| Compound | Space group | Case | Theory | Remark | Result | lab value |
|---|---|---|---|---|---|---|
| Sr$_2$Pb$_2$GdCu$_3$O$_8$ | P4/mmm | - | r²SCAN | - | formation energy -1.90 eV/atom | - |
| Hf2ZrN2 | R-3m | - | r²SCAN | - | volume 14.1 Å³/atom | - |
| scheelite-type BaWO$_4$ | - | - | an estimate of Ce³⁺'s light (r2SCAN+U ΔSCF and a learned potential's force constants, scaled to measurement) | - | estimated energy of Ce³⁺'s 5d-4f emission 3.66 eV | - |
| (20$\bar{1}$)-oriented monoclinic NbTe$_2$ surface | C2/m | - | the study of adsorption in HSE06 (starting from r2SCAN+rVV10's structures) | - | adsorption energy of H by HSE06 0.21 eV | - |
| (001)-oriented TaNbSe surface | P4/nmm | - | vdW-DF-cx | - | work function 4.04 eV | - |
| Zn$_8$In$_7$GaP$_8$S$_8$ | R3m | - | B3LYP | - | volume 23.7 Å³/atom | - |
| MgNi$_3$O$_4$ | Pm$\bar{3}$m | - | r2SCAN+U | without LO-TO splitting | highest zone-center phonon 506 cm-1 | - |
| Mn$_3$Pt$_5$ | Cmmm | - | r²SCAN | - | magnetic moment 0.54 μB/atom | - |
| Y3PtGe2 | Pnma | (101) surface | the study of adsorption in HSE06+D4 (starting from r2SCAN's structures) | - | adsorption energy of O by HSE06+D4 -3.28 eV | - |
| Zn$_2$P$_2$S$_6$ | R$\bar{3}$ | - | HSE | - | computed band gap 3.23 eV | Zn2P2S6 (C2/m): optical gap 3.4 eV |
| (01$\bar{1}$5)-oriented Ra$_3$Sb$_2$O$_8$ surface | R$\bar{3}$m | - | r²SCAN | - | surface energy 0.54 J/m2 | - |
| TiAl3-type HfGa$_3$ | - | - | r²SCAN | - | density 9.59 g/cm³; energy above competing phases -37 meV/atom; cohesive energy 4.13 eV/atom; states at Fermi level 0.24 per eV per atom | - |